Calculated properties

Compound, Method, Remark, Proposed-path barrier height above the adsorbed initial state [eV]
the reaction CF2* → CF* + F* on Mo(110), r²SCAN+rVV10//rev-vdW-DF2, "the same calculation in rev-vdW-DF2 missed its lab check; no saddle, as the path falls straight to the products", 0.02
reaction Ti(CH3NCH2)* → Ti* + CH3NCH2* on Si/Ti-terminated C54-TiSi2(131) (axes a < b < c), r²SCAN+rVV10//rev-vdW-DF2, the same calculation in rev-vdW-DF2 missed its lab check; no saddle was found on the path, 0.72